Relaxed structures from a DFT study of interstitial H at the Te core of the 30° Shockley partial in ZnTe (F-43m)

They can include metastable forms and reference structures, such as a clean host or a free molecule. Learned potentials proposed many of the starting structures, and made any amorphous part.

The defect in the dipole's cell (HTe288Zn288, charge +1), relaxed in r2SCAN:
577
Lattice="23.1802 -21.2111 1.0321 21.8721 21.2111 -1.1864 0 0 17.2967" pbc="T T T"
Zn 14.382 10.982 -0.457
Zn 29.389 11.072 -0.522
Te 29.392 13.697 -0.482
Te 16.927 6.582 -0.395
Zn 19.423 7.472 -0.352
Zn 26.927 7.53 -0.41
Te 19.409 10.124 -0.383
Te 26.908 10.163 -0.429
Zn 21.906 11.017 -0.376
Te 14.413 13.652 -0.447
Te 21.922 13.665 -0.353
Zn 16.926 14.527 -0.368
Zn 24.419 14.566 -0.382
Zn 24.518 3.982 -0.265
Te 24.452 6.622 -0.349
Te 24.462 17.21 -0.308
Zn 19.504 18.087 -0.264
Zn 22.251 0.442 -0.06
Zn 29.675 0.508 -0.067
Te 19.79 -0.455 -0.033
Te 27.245 -0.45 -0.049
Zn 14.757 0.346 0.022
Te 24.945 -3.973 0.127
Zn 19.921 -3.098 0.125
Te 17.449 -3.99 0.202
Zn 27.436 -3.102 0.153
Te 32.583 -3.917 0.278
Te 15.026 -7.543 0.395
Zn 32.565 -6.613 0.37
Zn 12.482 -3.103 0.404
Zn 10.014 -6.625 0.603
Zn 35.122 -3.144 0.648
Te 10 -4.013 0.665
Te 40.165 -4.024 0.741
Zn 5.09 -3.089 0.819
Te 35.362 -0.454 0.943
Te 42.82 -0.466 0.903
Te 5.191 -0.44 0.934
Zn 40.36 0.447 0.957
Zn 2.739 0.461 1.024
Te 40.548 3.09 1.177
Zn 5.505 3.984 1.257
Zn 35.69 4.099 1.331
Te 35.676 6.708 1.408
Zn 8.098 7.471 1.448
Zn 33.172 0.733 1.539
Te 10.686 2.975 1.514
Te 33.181 3.291 1.598
Zn 30.653 7.591 1.613
Te 30.651 10.209 1.625
Zn 13.17 3.903 1.698
Te 13.15 6.572 1.66
Te 28.193 6.654 1.748
Te 15.649 10.117 1.717
Zn 25.654 11.045 1.741
Zn 28.154 14.588 1.694
Zn 28.227 4.024 1.824
Te 20.7 6.608 1.819
Zn 15.653 7.455 1.752
Zn 23.187 7.501 1.811
Te 23.165 10.145 1.784
Zn 18.152 10.999 1.775
Te 18.176 13.656 1.795
Te 25.662 13.685 1.769
Zn 20.681 14.547 1.815
Zn 11.15 0.313 1.942
Te 18.288 3.072 1.875
Te 25.784 3.09 1.908
Zn 20.77 3.961 1.902
Te 20.734 17.198 1.889
Zn 23.241 18.107 1.868
Te 23.514 -0.45 2.119
Te 30.974 -0.439 2.122
Zn 18.516 0.433 2.108
Zn 25.974 0.454 2.094
Te 16.067 -0.471 2.187
Te 26.15 -18.102 2.272
Zn 21.18 -17.212 2.306
Te 21.186 -3.978 2.295
Te 28.737 -3.965 2.34
Zn 23.667 -3.095 2.275
Te 21.248 -14.568 2.388
Te 28.747 -14.57 2.386
Zn 23.752 -13.678 2.365
Te 23.774 -11.028 2.395
Zn 26.277 -10.151 2.407
Zn 18.788 -10.143 2.441
Te 18.76 -7.505 2.429
Te 26.271 -7.494 2.381
Zn 21.248 -6.622 2.373
Zn 28.774 -6.632 2.427
Zn 16.18 -3.107 2.361
Zn 31.245 -3.118 2.389
Zn 16.31 -13.657 2.483
Te 31.298 -11.065 2.489
Te 16.296 -11.032 2.53
Te 13.728 -4.033 2.53
Zn 33.805 -10.195 2.6
Te 33.823 -7.512 2.555
Zn 13.761 -6.653 2.556
Zn 11.279 -10.138 2.687
Te 11.267 -7.517 2.738
Zn 36.343 -6.677 2.741
Te 36.395 -4.003 2.812
Zn 8.804 -3.088 2.871
Zn 38.932 -3.135 2.908
Te 6.308 -3.99 2.959
Te 8.864 -0.458 3.099
Te 39.092 -0.471 3.103
Zn 6.437 0.497 3.087
Zn 36.664 0.503 3.129
Zn 44.076 0.451 3.076
Te 1.487 -0.448 3.176
Te 6.765 3.123 3.423
Zn 39.354 4.009 3.355
Te 36.847 3.124 3.465
Zn 9.348 3.941 3.57
Te 9.345 6.605 3.634
Zn 34.427 7.582 3.591
Zn 31.886 4.133 3.779
Te 31.923 6.736 3.758
Zn 11.868 7.447 3.797
Te 11.88 10.125 3.753
Zn 29.391 11.077 3.801
Te 29.393 13.704 3.841
Te 14.51 3.054 3.919
Te 16.934 6.598 3.932
Zn 26.927 7.532 3.914
Te 19.414 10.131 3.941
Te 26.91 10.167 3.895
Zn 14.389 10.992 3.869
Zn 21.91 11.023 3.948
Te 14.417 13.66 3.879
Zn 24.423 14.572 3.942
Te 29.49 3.126 3.992
Zn 17 3.946 4.016
Te 24.453 6.623 3.975
Zn 19.43 7.481 3.974
Te 21.926 13.67 3.971
Zn 16.93 14.531 3.958
Te 24.468 17.216 4.016
Te 22.05 3.082 4.082
Zn 24.518 3.983 4.059
Zn 19.507 18.089 4.061
Te 12.374 -0.494 4.277
Te 19.78 -0.454 4.287
Te 27.246 -0.45 4.276
Zn 14.805 0.435 4.332
Zn 22.243 0.442 4.263
Zn 29.676 0.508 4.257
Zn 24.912 -17.21 4.436
Zn 19.915 -3.096 4.447
Te 22.399 -18.111 4.457
Te 24.99 -14.56 4.521
Zn 27.504 -13.682 4.545
Te 22.507 -7.501 4.538
Zn 25.002 -6.626 4.534
Te 17.443 -3.989 4.523
Te 24.945 -3.974 4.452
Zn 27.436 -3.102 4.477
Te 17.523 -14.567 4.629
Zn 20.022 -13.675 4.56
Te 20.029 -11.032 4.595
Te 27.534 -11.024 4.573
Zn 30.047 -10.163 4.637
Zn 22.526 -10.149 4.559
Te 30.057 -7.49 4.604
Zn 17.5 -6.626 4.593
Te 32.584 -3.917 4.602
Zn 15.041 -10.152 4.7
Te 15.019 -7.527 4.704
Zn 32.566 -6.612 4.693
Zn 12.466 -3.099 4.679
Te 12.539 -11.01 4.828
Zn 10.02 -6.636 4.924
Te 10.007 -4.013 5.008
Zn 35.123 -3.143 4.971
Te 40.167 -4.021 5.066
Zn 5.095 -3.08 5.138
Te 42.822 -0.464 5.228
Te 35.361 -0.453 5.266
Te 5.2 -0.426 5.254
Zn 40.361 0.447 5.281
Zn 2.739 0.465 5.346
Zn 10.128 0.392 5.361
Te 40.549 3.09 5.502
Zn 5.496 3.996 5.578
Zn 35.691 4.099 5.654
Te 35.677 6.708 5.73
Te 10.57 3.028 5.758
Zn 8.087 7.498 5.78
Zn 33.173 0.734 5.873
Te 33.181 3.292 5.922
Zn 30.653 7.59 5.936
Te 30.651 10.209 5.948
Zn 13.132 3.845 6.014
Te 13.125 6.535 5.983
Te 15.642 10.104 6.041
Zn 28.152 14.589 6.018
Zn 28.226 4.023 6.147
Te 20.701 6.608 6.145
Te 28.192 6.654 6.072
Zn 15.631 7.436 6.076
Zn 23.188 7.501 6.135
Te 23.166 10.145 6.108
Zn 18.146 10.992 6.099
Zn 25.654 11.045 6.065
Te 18.174 13.651 6.119
Te 25.661 13.685 6.094
Zn 20.679 14.545 6.139
Te 18.292 3.07 6.204
Te 25.783 3.089 6.232
Zn 20.773 3.961 6.229
Te 20.735 17.197 6.213
Zn 23.242 18.107 6.193
Te 23.51 -0.451 6.44
Te 30.973 -0.44 6.446
Zn 18.503 0.427 6.427
Zn 25.971 0.452 6.417
Te 16.047 -0.463 6.51
Te 26.146 -18.097 6.593
Zn 21.181 -17.212 6.63
Te 21.183 -3.979 6.617
Zn 23.665 -3.097 6.598
Te 21.249 -14.568 6.712
Te 28.744 -14.56 6.712
Zn 23.754 -13.678 6.689
Te 23.776 -11.028 6.719
Zn 26.279 -10.152 6.732
Te 26.273 -7.496 6.705
Zn 21.247 -6.623 6.696
Te 28.738 -3.966 6.664
Zn 16.164 -3.105 6.672
Zn 31.246 -3.118 6.714
Zn 16.31 -13.652 6.805
Te 16.294 -11.026 6.848
Te 31.294 -11.045 6.817
Zn 18.788 -10.143 6.764
Te 18.758 -7.505 6.751
Zn 28.776 -6.633 6.751
Te 13.708 -4.014 6.841
Zn 33.806 -10.186 6.927
Te 33.824 -7.505 6.881
Zn 13.762 -6.633 6.864
Zn 11.28 -10.141 7.008
Te 11.272 -7.52 7.06
Zn 36.344 -6.673 7.066
Te 36.395 -4 7.137
Zn 8.803 -3.096 7.209
Zn 38.931 -3.133 7.232
Te 6.305 -3.987 7.284
Te 39.091 -0.47 7.426
Zn 6.413 0.471 7.441
Zn 44.079 0.451 7.401
Te 8.842 -0.46 7.462
Te 1.493 -0.447 7.501
Zn 36.663 0.504 7.452
Zn 39.354 4.01 7.679
Te 6.728 3.11 7.75
Te 36.847 3.124 7.789
Zn 9.286 3.941 7.877
Zn 34.427 7.579 7.914
Te 9.333 6.605 7.956
Zn 31.885 4.132 8.103
Te 31.923 6.735 8.081
Zn 11.86 7.44 8.118
Te 11.877 10.119 8.076
Zn 29.388 11.068 8.124
Te 14.486 3.025 8.235
Zn 26.926 7.528 8.239
Te 26.906 10.162 8.22
Zn 14.386 10.988 8.193
Te 14.415 13.656 8.202
Te 29.387 13.694 8.164
Te 29.49 3.125 8.315
Zn 16.978 3.932 8.332
Te 16.924 6.585 8.254
Te 24.451 6.62 8.3
Zn 19.422 7.473 8.296
Te 19.409 10.125 8.265
Zn 21.906 11.018 8.272
Te 21.923 13.666 8.296
Zn 16.928 14.529 8.281
Zn 24.42 14.567 8.267
Te 24.465 17.212 8.341
Te 22.049 3.078 8.407
Zn 24.517 3.98 8.384
Zn 19.504 18.088 8.384
Te 12.397 -0.601 8.639
Te 19.774 -0.457 8.606
Te 27.246 -0.452 8.598
Zn 22.239 0.438 8.584
Zn 29.675 0.507 8.58
Zn 14.756 0.403 8.672
Te 22.399 -18.111 8.782
Zn 24.913 -17.209 8.763
Te 24.99 -14.56 8.847
Te 17.436 -3.99 8.837
Te 24.946 -3.976 8.774
Zn 19.911 -3.099 8.769
Zn 27.437 -3.104 8.802
Zn 20.022 -13.676 8.884
Zn 27.502 -13.682 8.876
Te 20.03 -11.033 8.918
Te 27.534 -11.023 8.901
Zn 22.527 -10.15 8.883
Te 22.508 -7.503 8.86
Te 30.056 -7.486 8.932
Zn 17.497 -6.628 8.915
Zn 25.003 -6.628 8.859
Te 32.584 -3.915 8.928
Te 17.522 -14.566 8.951
Zn 15.04 -10.15 9.019
Zn 30.045 -10.157 8.969
Te 15.014 -7.524 9.018
Zn 32.566 -6.61 9.02
Te 12.539 -11.014 9.15
Zn 12.483 -3.133 9.059
Zn 10.014 -6.659 9.245
Te 10.012 -4.04 9.33
Zn 35.123 -3.142 9.297
Te 40.165 -4.023 9.39
Zn 5.092 -3.089 9.47
Te 42.818 -0.465 9.549
Te 35.361 -0.452 9.591
Te 5.187 -0.436 9.603
Zn 10.236 0.432 9.624
Zn 40.358 0.449 9.604
Zn 2.729 0.464 9.682
Te 40.549 3.091 9.826
Zn 5.488 3.991 9.918
Zn 35.69 4.099 9.979
Te 10.568 3.052 10.055
Te 35.675 6.708 10.055
Zn 8.085 7.49 10.112
Zn 33.172 0.733 10.196
Te 33.18 3.291 10.246
Zn 13.13 3.852 10.322
Te 13.124 6.536 10.307
Zn 30.652 7.585 10.26
Te 30.648 10.203 10.271
Zn 28.152 14.581 10.344
Te 28.191 6.65 10.396
Zn 15.632 7.433 10.4
Te 15.639 10.101 10.365
Te 23.162 10.141 10.432
Zn 18.143 10.989 10.423
Zn 25.651 11.041 10.39
Te 18.171 13.648 10.443
Te 25.659 13.681 10.418
Te 18.282 3.062 10.523
Zn 28.227 4.021 10.471
Te 20.695 6.603 10.468
Zn 23.183 7.497 10.459
Zn 20.676 14.542 10.463
Te 20.729 17.193 10.536
Zn 23.234 18.103 10.517
Te 25.783 3.087 10.556
Zn 20.766 3.956 10.552
Zn 25.973 0.451 10.738
Te 16.066 -0.489 10.826
Te 23.512 -0.453 10.76
Te 30.972 -0.44 10.77
Zn 18.518 0.424 10.759
Te 26.139 -18.1 10.923
Te 21.183 -3.981 10.936
Zn 23.665 -3.098 10.92
Zn 21.182 -17.211 10.956
Te 21.249 -14.567 11.037
Te 28.742 -14.566 11.042
Zn 23.754 -13.679 11.016
Te 23.775 -11.029 11.045
Te 26.272 -7.497 11.031
Zn 21.246 -6.625 11.018
Te 28.737 -3.968 10.99
Zn 16.189 -3.129 11.01
Zn 31.244 -3.118 11.039
Zn 16.309 -13.654 11.126
Te 31.294 -11.052 11.145
Zn 26.279 -10.153 11.061
Zn 18.787 -10.145 11.086
Te 18.758 -7.508 11.071
Zn 28.776 -6.635 11.082
Te 16.293 -11.029 11.167
Te 33.823 -7.51 11.206
Zn 13.767 -6.684 11.204
Te 13.736 -4.063 11.187
Zn 11.28 -10.156 11.333
Zn 33.806 -10.193 11.253
Te 11.268 -7.537 11.383
Zn 36.343 -6.676 11.391
Te 36.394 -4.002 11.462
Zn 8.811 -3.123 11.523
Te 6.308 -3.995 11.61
Zn 38.931 -3.134 11.556
H 12.216 -0.619 11.579
Te 8.891 -0.472 11.702
Zn 44.066 0.452 11.725
Te 1.475 -0.452 11.825
Te 39.092 -0.47 11.75
Zn 6.441 0.46 11.774
Zn 36.664 0.503 11.777
Zn 39.353 4.011 12.003
Te 6.741 3.098 12.078
Te 36.846 3.124 12.114
Zn 9.301 3.924 12.217
Zn 34.426 7.577 12.24
Te 9.337 6.59 12.285
Zn 31.885 4.131 12.428
Te 31.922 6.734 12.407
Zn 11.861 7.43 12.449
Te 11.877 10.111 12.402
Zn 29.386 11.062 12.449
Te 26.904 10.159 12.543
Zn 14.384 10.984 12.518
Te 14.414 13.652 12.527
Te 29.383 13.686 12.491
Te 14.479 3.012 12.558
Te 29.489 3.125 12.64
Te 16.919 6.577 12.579
Te 24.45 6.619 12.623
Zn 19.418 7.467 12.621
Zn 26.925 7.525 12.562
Te 19.405 10.119 12.589
Zn 21.902 11.013 12.596
Te 21.918 13.661 12.619
Zn 16.927 14.527 12.606
Zn 24.415 14.562 12.591
Te 22.049 3.078 12.729
Zn 16.979 3.923 12.657
Zn 24.517 3.98 12.707
Te 24.456 17.206 12.662
Zn 19.503 18.086 12.709
Te 19.793 -0.46 12.93
Te 27.244 -0.451 12.922
Zn 22.253 0.439 12.907
Zn 29.674 0.507 12.905
Zn 14.894 0.419 12.996
Te 22.398 -18.111 13.109
Zn 24.913 -17.211 13.097
Te 24.944 -3.974 13.098
Zn 19.925 -3.102 13.094
Zn 27.435 -3.102 13.126
Te 24.991 -14.561 13.175
Zn 20.02 -13.675 13.209
Zn 27.506 -13.688 13.209
Te 20.027 -11.032 13.243
Te 27.534 -11.029 13.229
Zn 22.524 -10.149 13.207
Te 22.505 -7.502 13.185
Zn 17.504 -6.64 13.241
Zn 25 -6.627 13.183
Te 17.454 -4.002 13.169
Te 12.457 -0.65 13.249
Te 17.52 -14.565 13.275
Zn 15.044 -10.17 13.346
Zn 30.05 -10.173 13.304
Te 30.057 -7.498 13.26
Zn 32.564 -6.614 13.345
Te 32.583 -3.918 13.252
Te 15.025 -7.547 13.353
Zn 12.508 -3.308 13.402
Te 12.538 -11.016 13.479
Zn 10.012 -6.678 13.569
Zn 35.122 -3.144 13.621
Te 10.003 -4.06 13.654
Te 40.164 -4.025 13.714
Zn 5.084 -3.098 13.794
Te 5.177 -0.451 13.906
Te 35.361 -0.453 13.915
Te 42.817 -0.466 13.877
Zn 40.358 0.448 13.93
Zn 10.023 0.377 13.976
Zn 2.728 0.462 13.993
Te 40.547 3.091 14.15
Zn 5.512 3.974 14.26
Zn 35.69 4.098 14.304
Te 10.58 2.988 14.374
Te 35.675 6.707 14.381
Zn 33.172 0.733 14.516
Zn 8.105 7.447 14.465
Te 33.18 3.291 14.571
Te 13.123 6.514 14.632
Zn 30.652 7.586 14.585
Te 30.649 10.204 14.597
Zn 13.147 3.821 14.683
Te 28.191 6.652 14.72
Zn 15.626 7.425 14.727
Te 15.638 10.095 14.689
Zn 18.142 10.986 14.748
Zn 25.649 11.037 14.714
Te 25.653 13.674 14.742
Zn 28.143 14.575 14.672
Te 18.288 3.066 14.847
Zn 28.227 4.022 14.796
Te 20.698 6.604 14.791
Zn 23.185 7.496 14.783
Te 23.16 10.139 14.756
Te 18.171 13.646 14.767
Zn 20.675 14.541 14.788
Zn 23.238 18.104 14.841
Te 25.783 3.089 14.88
Zn 20.77 3.959 14.874
Te 20.731 17.193 14.861
Te 23.514 -0.451 15.089
Te 30.972 -0.44 15.094
Zn 18.547 0.431 15.08
Zn 25.974 0.452 15.065
Te 26.151 -18.104 15.249
Zn 23.668 -3.096 15.246
Te 16.101 -0.479 15.171
Zn 21.179 -17.211 15.281
Zn 23.751 -13.678 15.34
Zn 21.247 -6.624 15.345
Te 21.186 -3.98 15.267
Te 28.736 -3.966 15.313
Zn 16.193 -3.124 15.324
Te 21.247 -14.567 15.361
Te 28.75 -14.58 15.371
Te 23.773 -11.028 15.368
Zn 26.276 -10.151 15.383
Zn 18.786 -10.145 15.413
Te 18.759 -7.508 15.402
Te 26.27 -7.495 15.354
Zn 28.774 -6.633 15.402
Zn 31.244 -3.119 15.362
Zn 16.31 -13.657 15.454
Te 31.3 -11.082 15.477
Te 16.294 -11.032 15.499
Te 33.822 -7.515 15.53
Zn 13.774 -6.702 15.534
Te 13.758 -4.089 15.548
Zn 33.803 -10.198 15.578
Zn 11.277 -10.148 15.661
Te 11.267 -7.529 15.716
Zn 36.341 -6.678 15.714
Te 36.394 -4.004 15.785
Zn 8.769 -3.063 15.819
Te 6.293 -4.01 15.931
Zn 38.93 -3.135 15.881
Zn 44.075 0.45 16.049
Te 1.486 -0.451 16.148
Te 8.892 -0.495 16.116
Te 39.09 -0.471 16.076
Zn 6.483 0.398 16.061
Zn 36.663 0.503 16.101
Zn 39.352 4.009 16.328
Te 6.756 3.058 16.411
Te 36.846 3.123 16.438
Zn 9.342 3.787 16.58
Te 9.358 6.504 16.629
Zn 34.426 7.58 16.565
Te 31.922 6.736 16.731
Te 11.875 10.105 16.723
Zn 31.885 4.133 16.752
Zn 11.857 7.423 16.77
Te 14.493 3.004 16.897
Te 29.489 3.126 16.964
Zn 16.974 3.925 16.981
Te 12.369 -0.58 17.146
Te 22.05 3.081 17.054
Te 22.399 -18.112 17.43
Zn 24.914 -17.213 17.414
Te 24.989 -14.562 17.495
Zn 20.02 -13.675 17.533
Zn 27.502 -13.685 17.524
Te 27.533 -11.026 17.548
Zn 22.524 -10.148 17.531
Te 22.507 -7.501 17.51
Zn 25.001 -6.626 17.507
Te 17.521 -14.567 17.601
Te 20.028 -11.033 17.568
Zn 30.047 -10.165 17.615
Te 30.056 -7.492 17.578
Zn 17.502 -6.628 17.568
Zn 15.045 -10.166 17.678
Te 12.538 -11.013 17.804
